Formula; Symmetry; System; Method; Remark; Result
BaSrVF6; P-31c; (10-10) surface, ending in Sr (out of SrVF2) over 2 F, VF2 (out of SrVF2) and 2 F; r2SCAN+U; -; moment within spheres of topmost atoms (V) 2.27 μB
diamond cubic Si; -; carbon at an interstitial site next to a substitutional boron dopant (C_i–B_Si); HSE; shallow levels aren't counted; "highest stable charge 1 e; lowest stable charge -1 e"
Al4O7Sr; C2/c; strontium vacancy defect (Vac_Sr); r2SCAN with HSE06 band edges; further charges may be stable; "zero phonon line (electron capture at charge -1) 3.99 eV; relaxation energy (electron capture at charge -1) 1.12 eV; mean phonon energy (electron capture at charge -1) 78 meV; lower bound on the Huang Rhys factor (electron capture at charge -1) 14.4; classical barrier to nonradiative capture (electron capture at charge -1) 1.84 eV; emission peak if radiative (electron capture at charge -1) 2.87 eV"
B6CdH12N4O10; Fdd2; -; HSE; -; computed layer band gap 4.07 eV
Ba5O6Sr(1 0 -1) surface; C2/m; terminated by Ba5O6Sr over Ba5O6Sr; r²SCAN; -; tensile surface stress averaged over directions 1.5 N/m
SrCu3Ru4O12; Im-3; (110) surface, ending in half a plane of O over Cu2Ru2O2; r²SCAN; -; work function 4.9 eV
AsMg2P3Si2(1 0 0) surface; C2; terminated by a half-occupied layer of AsP over MgSi, from the bulk band edges; r²SCAN; -; ionization energy 5.8 eV
Cs3O8P2Y; P21; cesium vacancy defect (Vac_Cs), at (0.01, 0, 0.3), Wyckoff 2a; r2SCAN with HSE06 band edges; further charges may be stable; "transition level above valence band (0/-1) 1.53 eV; transition level below conduction band (0/-1) 4.73 eV"
Ca6FeN5; P63/mcm; (10-12) surface, ending in Ca over N, Ca, N, Ca and Fe, from the bulk band edges; r²SCAN; -; ionization energy 1.9 eV
Na(CH4ON2)Cl·H2O(2 0 -1) surface; C2; terminated by H over O, H and H, from the bulk band edges; HSE; -; electron affinity 1.4 eV
CdTe4Zn3(2 1 0) surface; P-43m; terminated by a half-occupied layer of Zn over Te; r2SCAN+rVV10; -; surface energy 0.7 J/m²
double perovskite La2MgO6Ti; -; lanthanum-site zirconium (Zr_La); DD-RSH-CAM; further charges may be stable; "transition level above valence band (+1/0) 4.28 eV; transition level below conduction band (+1/0) 1.96 eV"
Ag2CaMg2Sn2(10-11) surface; R-3m; terminated by Ag over Ag; r²SCAN; -; work function 4.1 eV
Ba2O8Si3(1 0 2) surface; P21/c; terminated by Ba over O and O; r²SCAN; -; surface energy 0.8 J/m²
ISSr; C2/m; -; r2SCAN+rVV10; -; "layer thickness between outermost nuclei 7.38 Å; layer spacing in the crystal 10.61 Å; shortest contact between layers 4.26 Å"
Cu4P3Se4(1 0 0) surface; P-1; terminated by Cu over P; r²SCAN; -; work function 5.4 eV